Calculated properties

With r2SCAN-D4//ωB97X-D3(BJ), we obtain for the gas-phase reaction CoCp(CO)2 + SiF(OSiH3)3 → CoF(CO)2 + Si(OSiH3)3(cyclo[CHCHCHCHCH]) (second reactant: a molecular model of a fluoride; surface modeled: silica) (remark: not checked against measurements; another of the model's groups binds in the highest saddle, which may lie too low) a TS enthalpy at 298 K vs. separated reactants (triplet path, step 2 of 2) of 191.5 kJ/mol.
With PW6B95-D3(BJ)//ωB97X-D3(BJ), we obtain for the gas-phase proton-transfer reaction Ta(OH)2I3 + H2O → Ta(OH)3I2 + HI (remark: the same calculation in ωB97M-V missed its lab check on activation energies) a ΔH_TS (298 K, singlet, step 1 of 2, vs. separated reactants) of -4.1 kJ/mol.
Calculations on the gas-phase protolysis Ti(CH3)2Cp2 + HI → Ti(CH3)Cp2I + CH4 with ωB97M-V//ωB97X-D3(BJ) (remark: this method missed its lab check on activation energies) yield a ΔH_TS (298 K, singlet, step 1 of 2, vs. separated reactants) of 12.2 kJ/mol.
With PBE0-D3(BJ)//ωB97X-D3(BJ), we obtain for the gas-phase addition Ta((CH3)3CN)(N(CH3)2)3 + SiH2Cl2 → Ta(SiH2ClNC(CH3)3)(N(CH3)2)3Cl (remark: not checked against measurements) a ΔH_TS (298 K, singlet, step 1 of 2, vs. separated reactants) of -6.3 kJ/mol.
Calculations on the gas-phase reaction RuCp2 + Si(NH2)(OSiH3)3 → Ru(NH2)Cp + Si(OSiH3)3(cyclo[CHCHCHCHCH]) (second reactant: a molecular model of an amino group on oxide; surface modeled: silicon oxynitride) with ωB97M-V//ωB97X-D3(BJ) (remark: not checked against measurements; another of the model's groups binds in the highest saddle, which may lie too low) yield a ΔH_TS (298 K, singlet, step 2 of 2, vs. separated reactants) of 246.7 kJ/mol.
Calculations on the ligand redistribution RhF6(g) + Ga(CH3)3(g) → Rh(CH3)F5(g) + Ga(CH3)2F(g) with PW6B95-D3(BJ)//ωB97X-D3(BJ) (remark: not checked against measurements; one step's saddle wasn't found in DFT) yield a transition-state enthalpy (298 K, quartet, step 1 of 2) relative to infinitely separated reactants of -310.6 kJ/mol.
With ωB97M-V//ωB97X-D3(BJ), we obtain for the gas-phase ligand exchange Co(acac)2 + AlH(CH3)2 → CoH(acac) + Al(acac)(CH3)2 (acac: acetylacetonate) (remark: not checked against measurements) a transition-state enthalpy (298 K, quartet, step 1 of 2) relative to infinitely separated reactants of -85.7 kJ/mol.
Calculations on the gas-phase ligand exchange Ni(EtCp)2 + Al(CH3)3 → Ni(EtCp)(CH3) + Al(EtCp)(CH3)2 with r2SCAN-D4//ωB97X-D3(BJ) (remark: not checked against measurements) yield a TS enthalpy at 298 K vs. separated reactants (triplet path, step 1 of 2) of 21.4 kJ/mol.
With PW6B95-D3(BJ)//ωB97X-D3(BJ), we obtain for the gas-phase ligand exchange Rh(acac)(cod) + AlI3 → Rh(cod)I + Al(acac)I2 (acac: acetylacetonate, cod: 1,5-cyclooctadiene) (remark: not checked against measurements; a far lower saddle may exist) a ΔH_TS (298 K, singlet, step 1 of 2, vs. separated reactants) of -49.0 kJ/mol.
Calculations on the gas-phase ligand exchange Mo((CH3)3CN)2(N(CH3)2)2 + AlH3 → MoH((CH3)3CN)2(N(CH3)2) + AlH2(N(CH3)2) with PW6B95-D3(BJ)//ωB97X-D3(BJ) (ωB97X-V for some structures) (remark: not checked against measurements) yield a ΔH_TS (298 K, singlet, step 2 of 2, vs. separated reactants) of -119.1 kJ/mol.
Calculations on the gas-phase ligand exchange Rh(EtCp)(CO)2 + AlCl3 → RhCl(CO)2 + Al(EtCp)Cl2 with ωB97M-V//ωB97X-D3(BJ) (remark: not checked against measurements) yield a ΔH_TS (298 K, singlet, step 2 of 2, vs. separated reactants) of -0.5 kJ/mol.
With ωB97M-V//ωB97X-D3(BJ), we obtain for the ligand redistribution RuF5(g) + SiH2I2(g) → RuF4I(g) + SiH2FI(g) (remark: not checked against measurements; DFT didn't confirm the whole path) a transition-state enthalpy (298 K, quartet, step 3 of 3) relative to infinitely separated reactants of -100.6 kJ/mol.
With r2SCAN-D4//ωB97X-D3(BJ), we obtain for the gas-phase ligand exchange Ni(Me-amd)2 + SiH2Cl2 → Ni(Me-amd)Cl + SiH2ClN(C(CH3)(NCH3))(CH3) (Me-amd: N,N'-dimethylacetamidinate) (remark: not checked against measurements; the saddle lies below the separated products; spin-contaminated; part of the path wasn't followed, so the barrier may be higher) a relative enthalpy ΔH of the singlet TS at 298 K (separated reactants as zero) of -13.2 kJ/mol.
With r2SCAN-D4//ωB97X-D3(BJ), we obtain for the gas-phase ligand exchange Rh(EtCp)(chd) + Al(CH3)3 → Rh(CH3)(chd) + Al(EtCp)(CH3)2 (chd: 1,3-cyclohexadiene) (remark: not checked against measurements) a ΔH_TS (298 K, singlet, step 1 of 2, vs. separated reactants) of 44.6 kJ/mol.
Calculations on the gas-phase ligand exchange Ir(hfac)(CO)2 + BH3 → IrH(CO)2 + BH2OC(CF3)(CHC(CF3)(O)) (hfac: hexafluoroacetylacetonate) with r2SCAN-D4//ωB97X-D3(BJ) (remark: not checked against measurements) yield a ΔH_TS (298 K, singlet, step 1 of 2, vs. separated reactants) of -0.6 kJ/mol.
With CCSD(T)//ωB97X-D3(BJ), we obtain for the gas-phase ligand exchange WO2Cl2 + BBr3 → WO2BrCl + BBr2Cl (remark: not checked against measurements; its basis overbinds saddles with such heavy atoms, so the barrier is probably too low) a ΔH_TS (298 K, singlet, step 2 of 2, vs. separated reactants) of 16.1 kJ/mol.
Calculations on the gas-phase ligand exchange Ni(Me-amd)2 + AlH3 → NiH(Me-amd) + AlH2(Me-amd) (Me-amd: N,N'-dimethylacetamidinate) with PBE0-D3(BJ)//ωB97X-D3(BJ) (remark: not checked against measurements; spin-contaminated) yield a ΔH_TS (298 K, singlet, step 1 of 2, vs. separated reactants) of -147.0 kJ/mol.
With ωB97M-V//ωB97X-D3(BJ), we obtain for the gas-phase ligand exchange Ni(EtCp)2 + AlCl3 → Ni(EtCp)Cl + Al(EtCp)Cl2 (remark: not checked against measurements) a TS enthalpy at 298 K vs. separated reactants (triplet path, step 1 of 2) of -39.2 kJ/mol.
Calculations on the gas-phase oxidative addition Rh(hfac)(CO) + HCl → RhH(hfac)Cl(CO), hfac = 1,1,1,5,5,5-hexafluoropentane-2,4-dionate (hfac: hexafluoroacetylacetonate) with PBE0-D3(BJ)//ωB97X-D3(BJ) (remark: the same calculation in ωB97M-V missed its lab check on activation energies) yield a ΔH_TS (298 K, singlet, step 1 of 2, vs. separated reactants) of -75.5 kJ/mol.
Calculations on the gas-phase ligand exchange Ir(Me-amd)(CO)2 + SiH3N(CH3)2 → Ir(N(CH3)2)(CO)2 + SiH3N(C(CH3)(NCH3))(CH3) (Me-amd: N,N'-dimethylacetamidinate) with ωB97M-V//ωB97X-D3(BJ) (remark: not checked against measurements; a far lower saddle may exist) yield a ΔH_TS (298 K, singlet, step 2 of 2, vs. separated reactants) of 60.1 kJ/mol.
With PBE0-D3(BJ)//ωB97X-D3(BJ), we obtain for the gas-phase insertion AlF3 + GeH2 → Al(GeH2F)F2 (remark: the same calculation in ωB97M-V missed its lab check on activation energies) a ΔH_TS (298 K, singlet, step 2 of 2, vs. separated reactants) of -66.4 kJ/mol.